HISS predicts that H_i in a-In-Ga-Zn-O (In:Ga:Zn = 1:3:2) (average over sites) (remark: a learned potential made the glass; not checked against measurements) has a minimum single-hop proton migration barrier to another O, q = +1 of 0.75 eV.

a collision-limit estimate on ωB97M(2)//PBE0-D3(BJ) predicts that the gas-phase reaction Y(allyl)3 → Y(allyl)2 + allyl (remark: not checked against measurements) has an upper-limit estimate of log10(k_∞ / s⁻¹) at T = 200 °C of -14.2, an upper-limit estimate of log10(k_∞ / s⁻¹) at T = 300 °C of -8.2 and an upper-limit estimate of log10(k_∞ / s⁻¹) at T = 400 °C of -4.0.

ωB97M-V/SMD//B3LYP-D4 with 12 explicit outer waters gives the reaction of [Ti(OH)4(H2O)2] with C3H7NO2 in water to give [Ti(C3H6NO2)(OH)3(H2O)] and 2 H2O (ligand, in any protonation state: β-alaninate) (remark: not checked against measurements, and ωB97M-V/SMD's mean absolute error on binding constants is 1.8 log units) a log_10 K (25 °C) of 4.5 and a ΔG° of reaction at 25 °C of -25.6 kJ/mol.

r2SCAN+rVV10 on rescaled r2SCAN geometries predicts that H trapped at a vacancy of Ni in NiSi [No. 62] (H coordination: 1 Ni + 1 Si) (remark: not checked against measurements) has a vacancy trapping energy of interstitial hydrogen neglecting zero-point energy (positive when trapping is favorable) of 0.35 eV and a H–vacancy binding energy (relative to interstitial H, positive for attraction, with r2SCAN ZPE correction) of 0.33 eV.

PBEsol gives tetragonal (P42/nmc) HfO2 with Al on 6.25% of the cation sites, Sc on 6.25% of the cation sites and compensating vacancies on 3.12% of the O sites (stress-free, one quasi-random Hf28Al2Sc2O62 cell) (remark: not checked against measurements; the tetragonal cell is distorted, and is tetragonal only on average) a mean optical dielectric constant of 4.99.

HSE06 predicts that an interface-adjacent As vacancy in the Al2O3/In0.5Ga0.5As(001) heterostructure with a cation-terminated In0.5Ga0.5As surface (site bound to 2 Ga and 2 In in In0.5Ga0.5As, 4.8 Å from interface 2, where its lower cation-terminated (001) face meets Al2O3) (remark: one site in one model; one charge is only metastable; this method missed its lab check; includes rebonding) has a vertical charge transition level above the In0.5Ga0.5As VBM (charge +2 → +1) of 0.42 eV, a reorganization energy in the final charge state, q = +2 → +1 of 0.89 eV and a mass-weighted distortion ΔQ (+2/+1) of 15.8 amu^½ Å.

rev-vdW-DF2//r2SCAN+rVV10 predicts that the reaction AsH2* + H* → AsH* + H2(g) (elimination from an adsorbed fragment; the group's H leaves with the other site's H) at the two atoms of one dimer (Ge-AsH2 and Ge-H) on Si(001)-(2×1):H surface, apart from the reacting sites (2.36 nm² supercell) (remark: not checked against measurements; its electronic state is in doubt; the path's product lies well above the lowest) has a ΔE_rxn (separated products) of 1.67 eV and an energy needed to release the adsorbed product into the gas phase of 0.06 eV.

ωB97X-D3(BJ) predicts that gaseous Ga(allyl)3 (name: tris(allyl)gallium) has a zero-point energy of 5.747 eV.

B2GP-PLYP-D3(BJ)//ωB97X-D3(BJ) predicts that gaseous In(NCO)3 (name: tris(isocyanato)indium) (remark: not checked against measurements) has a vertical IP of 11.42 eV, an adiabatic ionization energy of 10.56 eV, a vertical first electron affinity of 1.04 eV, an EA_ad of 2.81 eV and a first VDE of the corresponding monoanion of 3.93 eV.

HSE06 on r2SCAN geometries gives an O atom (bonded to 1 In, 1 Ga and 1 Zn; 3.89 Å from the defect) at interstitial H (charge -1; as a hydroxyl; nearest metals In at 2.4 Å, In at 2.5 Å, Zn at 2.6 Å, Zn at 2.8 Å and Ga at 3.1 Å) in low-density amorphous InGaZnO4 (5.24 g/cm³) (remark: such values missed their lab check; a learned potential made the glass; metals trap two of the electrons, and in HSE06 such forms are almost never as stable as charge +1; includes a lasting rearrangement of the glass) a ¹⁷O NMR quadrupolar coupling parameter C_Q of 4.63 MHz.

one-shot HSE06 on r2SCAN+rVV10 orbitals and geometries predicts that a free-standing (111) slab of polar orthorhombic (Pca21) ZrO2 with 4 cation layers (polar c axis, 46 Å² surface cell with 4 H2O adsorbed per face and 1 H⁺ moved from the P+ face to the P− face) (remark: this method missed its lab check; some molecules are loosely bound and turn easily; sensitive to the arrangement of H; the k-mesh can miss a band edge) has an ionization energy (IE) from the bulk VBM at the face with positive polarization charge of 7.02 eV and an ionisation potential from the bulk valence band maximum at the negatively polarised face of 6.23 eV.

transition-state theory on r2SCAN+rVV10 gives the reaction [C5H6O2]H* + Ta(NMe2)5 → [C5H6O2]Ta(NMe2)4* + HNMe2 (Ta(NMe2)5 = pentakis(dimethylamido)tantalum) at a full inhibitor layer of acetylacetone (enol) (bound by Hacac → C5H7O2* + ½ H2; 2.5 per nm²), less one molecule per cell, on bare (0001) face of ruthenium (lateral cell area 1.57 nm², under 10 Pa of gas) (remark: not checked against measurements; with estimated vibrations) an Arrhenius activation energy of the reaction from the adsorbed state at 250 °C of 0.37 eV, a log₁₀ of the Arrhenius prefactor for the surface reaction starting from the adsorbed state, in s⁻¹, at 250 °C of 9.0, a log10 of the surface reaction rate constant relative to the adsorbed state, k in s⁻¹, T = 250 °C of 5.5, a lg(k_rev/s⁻¹), T = 250 °C of 5.9, a −k_B d ln k_des/d(1/T) of the gaseous product at 250 °C of 0.92 eV and a log10(A_des / s⁻¹) for the gaseous product at 250 °C of 17.1.

RPBE + transition-state theory with r2SCAN vibrations gives IrSi [No. 62] (0.2 at.% Ir-rich) (remark: the same calculation in r2SCAN missed its lab check on diffusion in compounds; the perfect crystal would probably distort at 0 K; a lower path may exist; the crystal distorts easily, so it may depend on the cell; may not be converged with the cell's size) an activation energy for net-transport (non-tracer) diffusion of whole formula units along the a axis at 300 °C of 2.27 eV, a log10 of the mass-transport (not tracer) diffusion coefficient of whole formula units in cm²/s at 100 °C along the a axis of -36.3, a log10 of the mass-transport (not tracer) diffusion coefficient of whole formula units in cm²/s at 300 °C along the a axis of -25.6 and a log10 of the mass-transport (not tracer) diffusion coefficient of whole formula units in cm²/s at 400 °C along the a axis of -22.6.

PBE0-D3(BJ)//ωB97X-D3(BJ) predicts that the gas-phase dissociative electron attachment e⁻ + Se(NEtMe)(OH) → Se(OH) + NEtMe⁻ (remark: not checked against measurements) has a 0 K thermochemical threshold energy of 1.67 eV.

ωB97X-D3(BJ) predicts that gaseous MoCl2Br⁺ (triplet, cation of: bromodichloromolybdenum) has a mode 1 harmonic frequency (6 modes sorted low to high) of 18 cm-1, a mode 2 harmonic frequency (6 modes sorted low to high) of 59 cm-1, a mode 3 harmonic frequency (6 modes sorted low to high) of 110 cm-1, a mode 4 harmonic frequency (6 modes sorted low to high) of 355 cm-1, a mode 5 harmonic frequency (6 modes sorted low to high) of 486 cm-1 and a mode 6 harmonic frequency (6 modes sorted low to high) of 503 cm-1.

r2SCAN gives clean NiAl(110) surface (CsCl-type structure) (simulation cell covering 93 Å² of surface) an outermost interlayer spacing change (+ expansion, − contraction) of -0.4 %.

r2SCAN with HSE06 band edges predicts that a nitrogen interstitial defect in cubic O3Y2 [No. 206] (remark: a lower state may be missing; the host's gap may be too narrow) has a (3+/2+) level relative to the valence band maximum of 0.73 eV, a (3+/2+) level's depth below the conduction band minimum of 4.93 eV, an acceptor ionization energy (0/-) of 2.93 eV and a (0/-) level's depth below the conduction band minimum of 2.73 eV.

r2SCAN+rVV10 gives C on S's site in free-standing monolayer MoS2 (2H) under 2% biaxial tension (remark: not checked against measurements) a formation energy when neutral (from graphite and α-S) of 3.87 eV.

a collision-limit estimate on PBE0-D3(BJ) predicts that the gas-phase reaction Te(tBu)2 → Te(tBu) + tBu (remark: not checked against measurements; spin-orbit coupling is treated only roughly) has an upper-limit estimate of log10(k_∞ / s⁻¹) at T = 200 °C of 0.5, an upper-limit estimate of log10(k_∞ / s⁻¹) at T = 300 °C of 4.0 and an upper-limit estimate of log10(k_∞ / s⁻¹) at T = 400 °C of 6.4.

RPBE//r2SCAN+rVV10 predicts that the etch step (*N)2SiF2 + HCl(g) → (*N)SiClF2 + *NH (HCl breaking the Si-N back bond; once the site has reacted with 1 HF) on non-crystalline Si3N4 with surface concentrations [NH2] = 4.3 nm⁻² and [NH] = 4.3 nm⁻² (at the Si atom initially bonded to two F (1.59, 1.61 Å) and two N (1.73, 1.75 Å), 1.73 Å bond cleaved, 1.16 nm² surface cell) (remark: not checked against measurements; one patch of a glass that a learned potential made; one site of one small amorphous model; the surface is metastable, as it has a lower form) has an E_ads = E(surface + reactant) − E(surface) − E(reactant) of 0.13 eV.

ωB97M-V//ωB97X-D3(BJ) predicts that the gas-phase dissociation Hf(NMe2)2(OH) → Hf(NMe2)2 + OH (remark: not checked against measurements) has a bond strength (BDE, 0 K) of 5.36 eV.

PBEsol ΔSCF on r2SCAN geometries gives arsenic on the nitrogen site adjacent to a vacant nitrogen site in GaN (charge -1, atom: As with 4 Ga at 2.27 to 2.33 Å, part of the defect) (remark: such values missed their lab check) an As 3d core-level binding energy shift relative to substitutional As on the Ga site in charge state +2 of -4.95 eV.

harmonic transition-state theory on r2SCAN+rVV10//rev-vdW-DF2 gives Al(CH3)BrCl_ads → Al(CH3)Br_ads + Cl_ads on aluminum-terminated Al3Ti(110) (remark: the same calculation in rev-vdW-DF2 missed its lab check on barriers) a log10 of the forward rate coefficient in s⁻¹ at 200 °C of 10.1, a log10 of the forward rate coefficient in s⁻¹ at 300 °C of 10.6, a log10 of the forward rate coefficient in s⁻¹ at 400 °C of 10.9, a log10 of the reverse rate constant in s⁻¹ at 300 °C, per site at unit coverages of 12.2 and a log10 of the reaction probability per gas-surface collision at 300 °C of 0.0.

r2SCAN gives O2Si [No. 152] (α-quartz structure, uniaxial tension along [0001], all other stress components relaxed) (remark: past the first instability in r2SCAN) a minimum Si–O distance at maximum stress among atoms that are neighbors in the unstrained crystal of 1.76 Å and a largest separation of initially neighbouring silicon and oxygen atoms at the highest stress reached of 1.78 Å.